With r2SCAN with HSE06 band edges, we obtain for a vacancy on the N sublattice in LiSr2(CN2)Br3 (space group #227) a unpaired electrons (charge +1) of 0.00, a unpaired electrons (charge 0) of 1 and a unpaired electrons (charge -2) of 1.

Calculations on Ba5In2Bi (001) (space group #140) (a half layer of Bi termination above 2 Ba) with r2SCAN yield a tensile surface stress averaged over directions of -0.2 N/m.

Calculations on the C-Zr pair (C_Si–Zr_Si) in α-quartz SiO2 with PBE0 yield a binding energy (positive if they attract) (C_Si(+1) + Zr_Si(0) → C_Si–Zr_Si(+1)) of 1.02 eV, a binding energy (positive if they attract) (C_Si(0) + Zr_Si(0) → C_Si–Zr_Si(0)) of 0.66 eV and a binding energy (positive if they attract) (C_Si(0) + Zr_Si(-1) → C_Si–Zr_Si(-1)) of 1.74 eV.

With r2SCAN, we obtain for CaPt2O4 (space group #131) a formation energy of -1.33 eV/atom.

With r2SCAN with HSE06 band edges, we obtain for In on the Si site in SiB3 (space group #74) (site 8h at 0 0.15 0.0, in the growth that favours it most) a formation energy with Fermi level at valence band top (charge +1) of 1.14 eV, a formation energy with Fermi level at valence band top (charge 0) of 1.92 eV and a formation energy with Fermi level at valence band top (charge -1) of 3.41 eV.

With r2SCAN+rVV10, we obtain for SrPb2P2 (space group #166) a layer thickness between outermost nuclei of 6.70 Å, a layer strain when freed of -1.6 %, a layer spacing in the crystal of 9.39 Å and a shortest contact between layers of 3.71 Å.

Calculations on the (101) surface of SrZnPF (space group P4/nmm) (ending in P over ZnF) with r2SCAN yield a surface energy of 0.75 J/m2.

Calculations on YFe4Ge2 (100) (space group #136) (Ge termination above Fe) with r2SCAN yield a moment within spheres of topmost atoms (Fe) of 2.81 μB.